First-principles data

PtCd4 in I4/m, No. 87 by AM05 → density of electronic states g(E) within roughly 0.4 eV on either side of the Fermi level 0.263 states/eV per atom